Computed values

At the rev-vdW-DF2 level, N-covered NbSi2(10-12) surface with Si termination (atomic N adlayer) (A = 1.53 nm²) (remark: not checked against measurements; the surface itself rearranges; at best metastable in rev-vdW-DF2; may be far too high, as forms that rebuild the surface were set aside) shows an average formation energy per adsorbate at a coverage of 14.3 nm⁻², relative to gas-phase N2 of -0.69 eV and an average formation energy per adsorbate at a coverage of 15.0 nm⁻², relative to gas-phase N2 of -0.63 eV.
According to rev-vdW-DF2, adsorbed CH3C(CH2)C(CH2)(CH3)O on Ru(10-11) has a shortest adsorbate-to-substrate C–Ru bond distance of 2.13 Å, a shortest adsorbate-to-substrate H–Ru bond distance of 1.99 Å, a shortest adsorbate-to-substrate O–Ru bond distance of 2.00 Å, a longest C-C bond length in the adsorbate of 1.56 Å, an intra-adsorbate C–H bond length of 1.15 Å and an intra-adsorbate C–O bond length of 1.45 Å.
According to r2SCAN+rVV10//rev-vdW-DF2, the reaction RhCl3* → RhCl2* + Cl* on Si-terminated MnP-type RhSi(011) (axes b < a < c) precovered with 3.8 N(CH3)2 per nm² (A = 1.58 nm²) (remark: the same calculation in rev-vdW-DF2 missed its lab check on clean surfaces' barriers; the layer rearranges into a higher form than its reference, and a lower one may exist) has a transition-state energy relative to the gas-phase reactant of -4.36 eV and a TS energy shift, covered minus clean surface, gas-referenced of 0.14 eV.
At the RPBE ΔSCF on r2SCAN+rVV10 geometries level, an N atom (bonded to 2 H and N, and to Cu of the surface) of intact adsorbed MeNHNH2 on clean (111) surface of copper (θ = 1.14 nm⁻²) (remark: not checked against measurements) shows a core-level N 1s binding-energy shift (relative to N bonded to 2 H and N in gaseous MeNHNH2, after adding the adsorbate-free surface's work function) of -0.19 eV.
At the rev-vdW-DF2 level, SiMeCl3 adsorbed on Ir(111), with a quarter layer of O in fcc hollows (2×2) (coverage 0.98 per nm², reacted: split into SiCH3Cl2 (on Ir and O) and Cl (on Ir), 1 Si-Cl bond opened) (remark: not checked against measurements; other products may be lower) shows a reactive adsorption energy from the gas (negative if exothermic) of -1.81 eV.
At the r2SCAN+rVV10 level, the reaction O-H* + Ru(tmm)(CO)3 → O-Ru(CO)3(tmm·H)* (Ru(tmm)(CO)3 = tricarbonyl(trimethylenemethane)ruthenium) at a full inhibitor layer of butylphosphonic acid (bound by BuPO3H2 + OH* → PC4H10O3* + H2O; 0.7 per nm²) on methylated a-SiO2 representing SiOCH, with surface densities of 2.8 nm⁻² for Si-CH3 and 1.4 nm⁻² for OH (supercell area of 1.45 nm²) (remark: not checked against measurements; one patch of a glass that a learned potential made; the slab may have a lower form) shows an E_TS − E(separated reactants) of 0.91 eV, a surface reaction barrier starting from the adsorbed state of 1.51 eV, an E_TS(inhibited) − E_TS(uninhibited), each at its best site of 0.46 eV and a reaction energy from the separated reactants to the adsorbed products of -0.14 eV.
At the HSE06 level, a vacancy of Mg next to a vacancy of O in MgO [Fm-3m] (charge +1, spin 1/2, about C4v symmetry, nucleus: Mg with 6 O at 2.06 to 2.15 Å, 2.15 Å from the atom with the most spin, mean of 4 alike) (remark: the isotropic part lacks core polarization) shows a ²⁵Mg principal hyperfine coupling constant of smallest magnitude of 1.60 MHz, a magnesium-25 hyperfine interaction along the principal axis of second-strongest coupling of 2.29 MHz and a largest-magnitude principal value of the ²⁵Mg hyperfine tensor of 2.34 MHz.
According to rev-vdW-DF2 on r2SCAN+rVV10 geometries, one HCl molecule in amorphous hydrogenated silicon carbonitride (a-SiCN:H) containing 21 at.% hydrogen (Si46N32C26H28 model) (one cell's permeation bottleneck, inside a 11 Si/5 C/6 N ring, center 1.77 Å from the nearest original glass atom position, tightest contact 1.42 Å from H to H) (remark: not checked against measurements; the glass is a bond-switching model; for the intact gas, which may also react with the glass; counted from a lower form of the glass) has a migration barrier from the lowest-energy site to the highest saddle point on the most favorable path through the glass of 1.55 eV.
According to PBE0-D3(BJ)//ωB97X-D3(BJ), the gas-phase dissociation ZnEt(OEt) → Zn(OEt) + C2H5 (remark: not checked against measurements) has a bond dissociation energy (BDE) at 0 K of 2.83 eV.
According to r²SCAN, Co_Mo in trimolybdenum silicide [Pm-3n, #223] (remark: it's magnetic in only some functionals) has an Ω_rel (supercell size: 216 sites) of -3.5 Å^3, a minimum interatomic distance between the defect atom and Mo of 2.43 Å, a Q_Bader(Co), defect atom of -0.04 e and an on-site magnetic moment of the Co point defect, component along the net moment of the supercell of 1.55 μ_B.
At the PBEsol on r2SCAN+rVV10 geometries level, a slab model of the orthorhombic Pca21 HfO2 (001) surface (free-standing, 6 cation layers) (c-axis polarization, 1×2 cell (52 Å²) containing 1 O vacancy and 2 Al in place of Hf, the dopants in the outermost cation plane on the P+ side, with 2 OH⁻ adsorbed on P+ and 2 H⁺ on P−) (remark: not checked against measurements; includes a lasting rearrangement of the host; sensitive to the arrangement of H) shows an E_vac offset change vs. undoped film (P+ face minus P− face) of -0.95 eV.
According to GGA-PBEsol, Si solute diffusion in the bcc Mo lattice (remark: the same calculation in r2SCAN missed its lab check) has a ΔE_sub of Si relative to the most stable Si state there of 0.00 eV and an E(Si_Mo + V_Mo pair) − E(most stable Si state there) of 2.83 eV.
At the transition-state theory on r2SCAN+rVV10 level, the reaction Si2H6 → SiH2(SiH3)* + H* (opening one of the surface's Si-Si bonds) on 2×1-reconstructed Si(100) with both atoms of each dimer terminated by one Cl apiece (1.18 nm² supercell, gas pressure 10 Pa) (remark: this method missed its lab check on sticking probabilities; a higher saddle may lie on the way; a lower, reacted state exists; with estimated vibrations) shows a lg(A/s⁻¹) for the forward reaction of the adsorbed reactant, T = 250 °C of 11.1 and a decadic logarithm of the rate coefficient in s⁻¹ for reaction out of the adsorbed state at 250 °C of -9.4.
At the DD-PBE0 on HSE06 geometries level, the (V_Hf + V_O) complex in monoclinic hafnium dioxide (charge -3, spin 1/2, on the O site with 3 Hf at a mean 2.08 Å, about C1 symmetry, nucleus: Hf with 6 O at 2.03 to 2.23 Å, with the most spin) shows a spin-up minus spin-down electron count in the atom's Voronoi cell of 0.379 electrons.
According to LDA, Zn and Si co-doped wurtzite AlN (16.7% and 16.7% of cation sites, respectively) (zero pressure, one Al32Zn8Si8N48 SQS) has a stiffened longitudinal acoustic velocity along c of 10.19 km s⁻¹.
At the rev-vdW-DF2 level, the reaction Sc(N(CH3)2)3(g) + 3/2 [AlI3]2(g) + 3 H2(g) → Al3Sc(s) + 3 HCN(g) + 3 CH4(g) + 9 HI(g) (remark: this method missed its lab check, putting depositions too far uphill) shows an E_elec(products) − E_elec(reactants) of 12.60 eV, a Gibbs free energy of reaction at 200 °C and 1 bar partial pressure of each gas of 5.16 eV, a Gibbs free energy of reaction at 300 °C and 1 bar partial pressure of each gas of 3.83 eV and a Gibbs free energy of reaction at 400 °C and 1 bar partial pressure of each gas of 2.50 eV.
According to HSE06, F interstitial in amorphous In-Ga-Zn-O (In:Ga:Zn = 1:2:1) (Fermi level at the conduction band edge, relative to ½F2) (remark: a learned potential made the glass; not checked against measurements) has a standard deviation of the formation energy over sites, charge state -1 of 0.21 eV.
According to CCSD(T)//ωB97X-D3(BJ), gaseous RuOI (name: iodooxoruthenium) (remark: not checked against measurements; probably a little low, as the bonds to iodine come out too short) has a VDE of the anion of 3.10 eV.
According to LAK on r2SCAN geometries, a Ga atom (bonded to 4 O; 3.93 Å from the defect) at an O vacancy holding two H (charge 0; as two H on metals; the missing O was bonded to 1 Ga and 3 Zn; nearest metals Zn at 1.6 Å, Ga at 1.9 Å, Zn at 1.9 Å, Zn at 3.0 Å and Zn at 3.2 Å) in amorphous Ga-Zn mixed oxide with a molar Ga-to-Zn ratio of 1:2 (remark: such values missed their lab check; a learned potential made the glass) has a ⁷¹Ga quadrupole coupling C_Q (eQV_zz/h) of 30.2 MHz.
At the RPBE//rev-vdW-DF2 level, Ti(NH)I4(a) → TiI4(a) + NH(a), TiN(100), N/Ti termination (remark: the saddle has no imaginary mode on a rigid slab) shows an activation energy (E_a) relative to the adsorbed reactant state of 2.19 eV.
At the optB88-vdW//rev-vdW-DF2 level, scission of surface-bound CH3CH2C(O)CCHCHC into surface-bound CH3CH2CO and CCHCHC on Co(0001) (remark: the same calculation in rev-vdW-DF2 missed its lab check) shows an activation energy (E_a) relative to the adsorbed reactant state of 0.53 eV.
According to GGA-PBEsol, zirconium mononitride [Fm-3m, #225] (pure shear stress on the (111) plane in the [11-2] direction) has a true stress in shear at 21% strain of 33.9 GPa and a true stress in shear at 24.5% strain of 37.2 GPa.
According to HSE06, the (C_Si + H_i) complex in 4H-silicon carbide (minimum-energy configuration at every charge state) (remark: not checked against measurements) has a charge-state +1 relaxation volume, Fermi level pinned to the valence band edge of -3.6 Å^3, a ΔV_rel (q = +1, E_F = E_C) of -3.3 Å^3, a strain derivative of the defect formation energy, dE_f/dε, for biaxial tension in the (001) plane, q = +1, E_F at the VBM of -6 meV/%, a strain derivative of the defect formation energy for uniaxial stress along [100] (tensile strain positive), charge state +1, E_F at the VBM, minimum over defect orientations of -54 meV/% and a maximum strain derivative of the defect formation energy over orientations, uniaxial tension along [100], charge state +1, Fermi level at the VBM of 102 meV/%.
At the HSE06 on r2SCAN geometries level, an O atom (bonded to 1 In and 2 Ga; 3.67 Å from the defect) at an O vacancy (charge +2; the missing O was bonded to 1 In, 1 Ga and 2 Zn; nearest metals Zn at 2.1 Å, Zn at 2.3 Å, In at 2.5 Å, Zn at 3.0 Å and Ga at 3.1 Å) in non-crystalline InGaZnO4 formed by cooling at 3 kelvin per picosecond (remark: such values missed their lab check; a learned potential made the glass; includes a lasting rearrangement of the glass) shows a ¹⁷O quadrupole coupling constant (C_Q) of 5.57 MHz.
At the PBE0-D3(BJ)//ωB97X-D3(BJ) level, gaseous Al(tBu) (name: (tert-butyl)aluminium) shows a first vertical ionization energy of 7.08 eV and an adiabatic IE of 6.83 eV.
According to transition-state theory on rev-vdW-DF2//r2SCAN+rVV10, the reaction CH3* + H* → CH4(g) (recombinative desorption) at two bonded surface atoms (Ga-CH3 and As-H) on otherwise unpassivated GaAs(110) surface (surface supercell of 1.35 nm²) (remark: r2SCAN+rVV10 missed its lab check on barriers; a higher saddle may lie on the way) has a log10 of the rate constant in s⁻¹ at 400 °C of 2.6, a log10 of the rate constant in s⁻¹ at 550 °C of 4.5 and a log10 of the rate constant in s⁻¹ at 700 °C of 5.9.
According to r²SCAN, a Zn atom (bonded to 4 O; 3.75 Å from the defect) at an O vacancy holding one H (charge +1; as H on metal; the missing O was bonded to 1 In, 1 Ga and 2 Zn; nearest metals Zn at 1.9 Å, In at 2.0 Å, Ga at 2.9 Å, Zn at 3.5 Å and Zn at 3.6 Å) in non-crystalline In–Ga–Zn oxide with [In]:[Ga]:[Zn] = 5:1:6 (remark: such values missed their lab check; a learned potential made the glass; includes a lasting rearrangement of the glass) has a zinc-67 quadrupolar coupling C_Q of 18.4 MHz and an asymmetry η_Q of the quadrupole coupling tensor of 0.42.
According to HSE06 on r2SCAN geometries, a Ga atom (bonded to 4 O; to 5 O without the defect; 2.54 Å from the defect) at an O vacancy holding one H (charge +1; as H on metal; the missing O was bonded to 3 Ga; nearest metals Ga at 1.7 Å, Ga at 1.9 Å, Ga at 2.5 Å, Ga at 3.1 Å and Ga at 3.5 Å) in amorphous form of Ga2O3 (remark: such values missed their lab check; a learned potential made the glass) has a ⁷¹Ga quadrupole coupling C_Q (eQV_zz/h) of 47.2 MHz.
According to optB88-vdW//rev-vdW-DF2, the reaction C2H5* → CH3CH* + H* on Rh(211) (remark: the same calculation in rev-vdW-DF2 missed its lab check) has an activation energy (E_a) relative to the adsorbed reactant state of 0.34 eV.
According to transition-state theory on rev-vdW-DF2//r2SCAN+rVV10 (no better than guessing on published processes), the initial uptake of (cyclopentadienyl)trimethoxohafnium after the inhibitor (dimethylamino)trimethylsilane (100 Pa; a layer with a one-molecule gap in each cell wherever it stays) on clean W(110) surface versus an a-SiO2 surface with 4.1 OH groups per nm² (gas-phase precursor at a pressure of 10 Pa) (remark: this method missed its lab check on sticking probabilities; first steps on ideal surfaces, not a film's selectivity; one patch of a glass that a learned potential made; the slab has a lower form; this approach missed its lab check on selectivity; uptake on SiO2 is rough; uptake on W(110) may be too high) has an orders of magnitude by which uptake on W(110) is faster than on SiO2 at 150 °C of 4.4 and an orders of magnitude by which uptake on W(110) is faster than on SiO2 at 250 °C of 5.3.
According to PBE0-D3(BJ)//ωB97X-D3(BJ), Cl atom elimination from CuCl(N2) upon gas-phase electron capture to leave the Cu(N2)⁻ anion (remark: not checked against measurements) has a 0 K thermochemical threshold energy of 3.61 eV.
According to RPBE//rev-vdW-DF2, the Mo2N(001) slab (β phase, Mo/N termination) with Mo(HF)(NH)F5 adsorbed (remark: the same calculation in rev-vdW-DF2 missed its lab check; a bond is so stretched that an adsorbate may be little more than its pieces; some starts fell apart, so it may be short-lived) has an E_form using solid Mo and HF, NH3 and H2 gases as references of -3.28 eV.